First-principles data

* C40 niobium disilicide (P6422, #181), point defect Cr_Nb, with 11.1% chromium: r2SCAN electronic density of states near the Fermi level (within about 0.4 eV) 0.317 states/eV per atom
* Ir8Rh4Co4Al15Ga (R3m, #160): PBEsol electronic density of states near the Fermi level (within about 0.4 eV) 0.380 states/eV per atom
* Hf3PdNiCuAl3 (P-6, #174): HISS+SOC electronic density of states near the Fermi level (within about 0.4 eV) 0.388 states/eV per atom
* V5B2Ge (Fmmm, #69), point defect Ga_Ge, on 1 of 4 sublattice sites: BLYP electronic density of states near the Fermi level (within about 0.4 eV) 0.551 states/eV per atom
* MoIr5Al4 (P4/mmm, #123), point defect V_Ir⁰ (site 3 of 3), 40-site supercell: r2SCAN+SOC electronic density of states near the Fermi level (within about 0.4 eV) 0.245 states/eV per atom
* D019 titanium trialuminide: HSE06 electronic density of states near the Fermi level (within about 0.4 eV) 0.378 states/eV per atom
* RhAl3 (Cmcm): LDA electronic density of states near the Fermi level (within about 0.4 eV) 0.216 states/eV per atom
* Y3Pt2AuZn3 (P31m): r2SCAN+rVV10 electronic density of states near the Fermi level (within about 0.4 eV) 0.615 states/eV per atom
* Au3Cu (Pm-3m): TM electronic density of states near the Fermi level (within about 0.4 eV) 0.299 states/eV per atom
* SrSnZnSb2 (Cmc21, #36): r2SCAN electronic density of states near the Fermi level (within about 0.4 eV) 0.128 states/eV per atom
* HfNb2C3 (P-3m1, #164), point defect Zr_Nb, on 1 of 8 sublattice sites: PBEsol electronic density of states near the Fermi level (within about 0.4 eV) 0.295 states/eV per atom
* VIr3 (Pm-3m), In substituting for Ir, 1 in 24: TM electronic density of states near the Fermi level (within about 0.4 eV) 0.679 states/eV per atom
* ZrCo2BSi (I4mm), C substituting for B, 1 in 5: PBEsol (remark: doubtful: the average over energy may be far from the value at the Fermi level itself, and can even change the other way) electronic density of states near the Fermi level (within about 0.4 eV) 0.544 states/eV per atom
* Nb3W4 (R-3m): PBEsol electronic density of states near the Fermi level (within about 0.4 eV) 0.556 states/eV per atom
* Ca2PdZn4Si3 (P-4m2), Al substituting for Zn (site 1 of 3), 1 in 12: r2SCAN electronic density of states near the Fermi level (within about 0.4 eV) 0.280 states/eV per atom
* Ti15RhAl8C8 (P3m1, #156): HSE06 electronic density of states near the Fermi level (within about 0.4 eV) 0.341 states/eV per atom
* LaCoC2 (Amm2, #38), point defect Ni_Co, on 1 of 8 sublattice sites: PBEsol electronic density of states near the Fermi level (within about 0.4 eV) 0.414 states/eV per atom
* Hf2Zr6CN7 (P-1): r2SCAN electronic density of states near the Fermi level (within about 0.4 eV) 0.300 states/eV per atom
* TiNbCo6 (Fm-3m, #225), point defect H_i⁰, 32-site supercell: HSE06 electronic density of states near the Fermi level (within about 0.4 eV) 0.294 states/eV per atom
* hcp Al (P63/mmc): PBEsol electronic density of states near the Fermi level (within about 0.4 eV) 0.444 states/eV per atom
* Sb5Se5S2 (C2/m): PBEsol electronic density of states near the Fermi level (within about 0.4 eV) 0.302 states/eV per atom, Hill-averaged shear modulus G_H 10.68 GPa, Hill-averaged Young's modulus 29.19 GPa, isotropic Poisson ratio (VRH) 0.367, polycrystalline longitudinal sound velocity 2.977 km s⁻¹, v_t (polycrystal) 1.366 km s⁻¹
* MgCu5Ga2 (P4/mmm, #123): PBEsol electronic density of states near the Fermi level (within about 0.4 eV) 0.254 states/eV per atom
* WGeSi (P4mm, #99): r2SCAN+D3(BJ)-ATM electronic density of states near the Fermi level (within about 0.4 eV) 0.157 states/eV per atom
* Ta13Mo3 (Amm2): HSE12s electronic density of states near the Fermi level (within about 0.4 eV) 0.963 states/eV per atom
* Mg6YTi (P4/mmm, #123), point defect Sc_Y, on 1 of 4 sublattice sites: WC electronic density of states near the Fermi level (within about 0.4 eV) 0.825 states/eV per atom, spin polarisation near the Fermi level 2.25 %, cell spin magnetic moment 7.55 μ_B, maximum spin magnetic moment on a single atom 1.223 μ_B
* Co2Al3 (I4/mmm, #139), point defect V_Al⁰ (next to 9 Al and 5 Co), 25-site supercell: rMS-RPBEl electronic density of states near the Fermi level (within about 0.4 eV) 0.355 states/eV per atom, spin polarisation near the Fermi level 41.24 %, cell spin magnetic moment 3.773 μ_B, maximum spin magnetic moment on a single atom 0.591 μ_B
* BaSrPdAl (R3m), neutral Pd vacancy, 28-atom cell: r2SCAN+SOC electronic density of states near the Fermi level (within about 0.4 eV) 0.889 states/eV per atom
* RuFe2Al3 (P4/mmm, #123): LDA (VWN) electronic density of states near the Fermi level (within about 0.4 eV) 0.937 states/eV per atom, spin polarisation near the Fermi level -44.26 %, maximum spin magnetic moment on a single atom 1.180 μ_B
* La3Ti4O12 (Amm2, #38), point defect V_O⁰ (site 4 of 5), 38-site supercell: r2SCAN+D3(BJ) electronic density of states near the Fermi level (within about 0.4 eV) 0.316 states/eV per atom
* Mg3ScZr2 (C2/m, #12), point defect V_Mg⁰ (next to 6 Mg, 4 Sc and 2 Zr), 36-site supercell: WC electronic density of states near the Fermi level (within about 0.4 eV) 0.976 states/eV per atom
* YPt3P (Pm): r2SCAN electronic density of states near the Fermi level (within about 0.4 eV) 0.459 states/eV per atom
* La3AgAl3Ge2 (P31m, #157), point defect Ge_i⁰, 27-site supercell: r2SCAN+SOC electronic density of states near the Fermi level (within about 0.4 eV) 0.404 states/eV per atom